Calculated properties

formula  symmetry  method  result  experiment
Zr3SSe2Te3  P3m1  r2SCAN+rVV10  density 5.586 g/cm3; mean nearest-neighbor separation 2.736 Å; unit-cell parameter a 3.873 Å; cell length c 19.37 Å; ⟨d⟩ from the Zr site to its 6 NNs 2.781 Å  -
ordered SnS0.25Se0.5Te0.25  R3m  r2SCAN  density 5.804 g/cm3; mean nearest-neighbor separation 2.899 Å; unit-cell parameter a 4.267 Å  -
MgCuCl3  R-3  HSE06  density 2.780 g/cm3; mean nearest-neighbor separation 2.318 Å; unit-cell parameter a 6.384 Å; cell length c 19.72 Å; ⟨d⟩ from the Cu site to its 3 NNs 2.271 Å  -
BaO2  I41/amd  PBEsol  density 3.837 g/cm3; unit-cell parameter a 4.523 Å  BaO2 (tetragonal, I4/mmm): density 5.43 g/cm³
Mn3MoO6  R-3  r2SCAN  density 5.124 g/cm3; mean nearest-neighbor separation 1.971 Å; unit-cell parameter a 8.825 Å; cell length c 10.29 Å; ⟨d⟩ from the Mo site to its 6 NNs 1.942 Å  -
Hf5Ru  P4/mmm  r2SCAN  density 13.49 g/cm3; mean nearest-neighbor separation 2.954 Å; unit-cell parameter a 3.215 Å; cell length c 11.83 Å; d_avg (Hf site to first-shell neighbours) 3.140 Å  -
HfPdAu  I4mm  r2SCAN  density 15.21 g/cm3; mean nearest-neighbor separation 2.825 Å; unit-cell parameter a 3.487 Å; cell length c 8.651 Å; ⟨d⟩ from the Au site to its 10 NNs 2.869 Å  -
VGeO4  Pmmm  r2SCAN  density 5.429 g/cm3; mean nearest-neighbor separation 1.891 Å  -